Calculations on orthorhombic SrCaHf₂O₆ in Pmn2₁, no. 31 with PBEsol yield an average volume per atom of 13.0 Å³ per atom.